{"compound": "CuAuF6", "space_group": "P21/c", "method": "r2SCAN+U", "formation energy per atom [eV atom⁻¹]": -1.36}
{"compound": "SrCaAl", "space_group": "C2/m", "method": "r²SCAN", "formation energy per atom [eV atom⁻¹]": -0.16}
{"compound": "PbInSe2Br", "space_group": "P21/m", "method": "r2SCAN+rVV10", "formation energy per atom [eV atom⁻¹]": -0.72}
{"compound": "Ba2Te3", "space_group": "P-1", "method": "r2SCAN+rVV10", "formation energy per atom [eV atom⁻¹]": -1.63}
{"compound": "ScAm2NbO6", "space_group": "P21/c", "method": "r²SCAN", "formation energy per atom [eV atom⁻¹]": -3.29}
{"compound": "Ti3Pd4Zn2", "space_group": "C2/m", "method": "r²SCAN", "formation energy per atom [eV atom⁻¹]": -0.56}
{"compound": "CsKUF6", "space_group": "P312", "method": "r2SCAN+U", "formation energy per atom [eV atom⁻¹]": -3.56}
{"compound": "La8Si5As", "space_group": "I-4", "method": "r²SCAN", "formation energy per atom [eV atom⁻¹]": -0.90}
{"compound": "Hf3FeB7", "space_group": "Cmcm", "method": "r²SCAN", "formation energy per atom [eV atom⁻¹]": -0.84}
{"compound": "HgBePO4", "space_group": "Pna21", "method": "r²SCAN", "formation energy per atom [eV atom⁻¹]": -2.17}
{"compound": "LiNb3O8 (lithium triniobate)", "space_group": "Cm", "method": "r²SCAN", "formation energy per atom [eV atom⁻¹]": -2.80}
{"compound": "La8Co2Ir", "space_group": "C2/m", "method": "r²SCAN", "formation energy per atom [eV atom⁻¹]": -0.15}
{"compound": "CrP2O7", "space_group": "P-1", "method": "r2SCAN+U", "formation energy per atom [eV atom⁻¹]": -2.25}
{"compound": "Sc3Co6Si2", "space_group": "Im-3m", "method": "r²SCAN", "formation energy per atom [eV atom⁻¹]": -0.48}
{"compound": "C5H9N9", "space_group": "P21/m", "method": "r2SCAN+rVV10", "formation energy per atom [eV atom⁻¹]": 0.07}
{"compound": "PrCuS2", "space_group": "P21/c", "method": "r²SCAN", "formation energy per atom [eV atom⁻¹]": -1.60}
{"compound": "Tl2CuHgCl5", "space_group": "Cmc21", "method": "r2SCAN+rVV10", "formation energy per atom [eV atom⁻¹]": -0.96}
{"compound": "Ta2VRu", "space_group": "Fm-3m", "method": "r²SCAN", "formation energy per atom [eV atom⁻¹]": -0.32}
{"compound": "Ni2RuRh2", "space_group": "P-3m1", "method": "r²SCAN", "formation energy per atom [eV atom⁻¹]": 0.09}
{"compound": "V3Mo8", "space_group": "C2/m", "method": "r²SCAN", "formation energy per atom [eV atom⁻¹]": -0.11}
{"compound": "Cu2AuSi", "space_group": "Pmmm", "method": "r²SCAN", "formation energy per atom [eV atom⁻¹]": 0.04}
{"compound": "Fe2MnAl", "space_group": "P4/mmm", "method": "r²SCAN", "formation energy per atom [eV atom⁻¹]": -0.15}
{"compound": "Ti2Ni9Ir", "space_group": "C2/m", "method": "r²SCAN", "formation energy per atom [eV atom⁻¹]": -0.30}
{"compound": "BaS3 (barium trisulfide)", "space_group": "P-421m", "method": "r2SCAN+rVV10", "formation energy per atom [eV atom⁻¹]": -1.32}
{"compound": "Sc4NiGa12", "space_group": "Im-3m", "method": "r²SCAN", "formation energy per atom [eV atom⁻¹]": -0.53}
{"compound": "Fe3At8", "space_group": "C2/m", "method": "r2SCAN+rVV10", "formation energy per atom [eV atom⁻¹]": -0.09}
{"compound": "Rb2Gd4Ag4S9", "space_group": "C2/m", "method": "r²SCAN", "formation energy per atom [eV atom⁻¹]": -1.56}
{"compound": "Na2CoPt2O6", "space_group": "C2/m", "method": "r2SCAN+U", "formation energy per atom [eV atom⁻¹]": -1.24}
{"compound": "UPu2Cl8", "space_group": "C2/m", "method": "r2SCAN+rVV10", "formation energy per atom [eV atom⁻¹]": -2.40}
{"compound": "tetragonal Mn2NiGa", "space_group": "I-4m2", "method": "r²SCAN", "formation energy per atom [eV atom⁻¹]": -0.26}
{"compound": "AcCuZr2N4", "space_group": "Cmcm", "method": "r²SCAN", "formation energy per atom [eV atom⁻¹]": -1.42}
{"compound": "BaTbIO6", "space_group": "P312", "method": "r²SCAN", "formation energy per atom [eV atom⁻¹]": -2.06}